According to HSE06//r²SCAN+rVV10, the initially bare anatase TiO2(001) surface at an adsorbed HCl coverage of 5.5 nm⁻² (1.28 nm² cell) (remark: a rebuilt layer, which a real surface needn't reach; the starting surface has a lower form) has a highest occupied level of the slab's upper half (relative to vacuum) of -8.61 eV and a lowest unoccupied level of the slab's upper half (relative to vacuum) of -4.95 eV. At the r²SCAN+rVV10 level, Si(100) slab with I surface coverage of 6.8 atoms per square nanometre, built from the bare p(2×2) surface with buckled dimers (1.18 nm² cell) (remark: this method missed its lab check on level shifts) shows a highest occupied level of the slab's upper half (relative to vacuum) of -5.51 eV and a lowest unoccupied level of the slab's upper half (relative to vacuum) of -4.34 eV.